Computed values

Task: estimate the PET-MAD (a learned potential) result for C diffusing via O-Si⁴⁺-O in a-SiO2 (model C, site 33, Si-O-Si bond angles of 126° and 155°).
Answer: energy change in the hop 0.398 eV and migration barrier 3.03 eV

Task: estimate the r²SCAN (CP2K, relaxed) result for the Si(110)/SiO2 interface (model C, -0.1% applied strain) with an atom of sulfur migrating along Si³⁺–O–Si⁴⁺ (bridge 12, bridging angle 136°).
Answer: energy change in the hop -0.149 eV and migration barrier 0.872 eV

Q: What does PET-MAD (a learned potential) give for Ge hopping along Si⁰-Si¹⁺-O at a Si(110)/SiO2 interface, model D (entry 50: Si-Si 2.33 Å, Si-O-Si 149°) at +3.0% strain?
A: The energy change in the hop is 0.0306 eV and the migration barrier is 1.01 eV.

Task: estimate the HSE06 (CP2K, on a learned potential's structure, mesh: 2) result for the Si⁰–Si³⁺–O pathway for silicon migration in model A of the Si(001)–SiO2 interface (case 1: r_Si–Si = 2.39 Å, θ_Si–O–Si = 118°) strained by +3.7%.
Answer: energy change in the hop 1.60 eV and migration barrier 2.13 eV

Q: What does HSE06 (VASP, on relaxed structures, force limit: 0.02) give for Pd migration along S–Si⁴⁺–S (each S substituting for O) in amorphous SiO2 (model A, around site 30, Si–O–Si angles 127° and 132°)?
A: The energy change in the hop is -0.0264 eV and the migration barrier is 0.331 eV.

Task: estimate the PET-MAD (a learned potential) result for Cu migration along Si⁴⁺-O-Si⁴⁺ in amorphous SiO2 (model A, across site 5, Si-O-Si angle 125°).
Answer: energy change in the hop -2.01 eV and migration barrier 0.0616 eV

Task: estimate the PET-MAD (a learned potential) result for the O→Si⁴⁺→O hopping pathway for O in a-SiO2 at ε = +5.0% (structure G, site 59, θ(Si–O–Si) = 130°, 129°).
Answer: energy change in the hop -0.137 eV and migration barrier 1.76 eV

Q: What does PET-MAD (a learned potential) give for strained Si(111)/SiO2 interface model A (ε = +6.0%) with P hopping via Si³⁺-O-Si³⁺ (site 36, θ(Si-O-Si) = 152°)?
A: The energy change in the hop is -0.149 eV and the migration barrier is 1.64 eV.

Q: What does HSE06 (CP2K, on a learned potential's structure) give for the Li diffusion step along Si(0)–Si(II)–O at the model A (001) Si–SiO2 interface strained by +8.0% (entry 20, 2.36 Å Si–Si bond, 139° Si–O–Si angle, total charge +1)?
A: The energy change in the hop is -0.740 eV and the migration barrier is 0.0904 eV.

Task: estimate the HSE06 result for the O-Si(IV)-SiH2 migration pathway for oxygen at the SiO2/Si(110) interface (SiH2 on the O site, model D, around 2, Si-O-Si = 115°, 130°).
Answer: energy change in the hop -5.82 eV and migration barrier 0.518 eV

Task: estimate the PET-MAD (a learned potential) result for S hopping along Si³⁺-Se(for O)-Ge(for Si⁴⁺) at a Si(111)/SiO2 interface, model A (across 20: Si-O-Si 140°).
Answer: energy change in the hop 1.17 eV and migration barrier 1.42 eV

Q: What does r²SCAN (VASP, on a learned potential's structure) give for selenium migrating along Si⁰-Si²⁺-O (entry 21, with 2.35 Å Si-Si bond and 142° Si-O-Si angle) at the model B interface between (001) silicon and SiO2 at a strain of -1.5%?
A: The energy change in the hop is 2.60 eV and the migration barrier is 3.57 eV.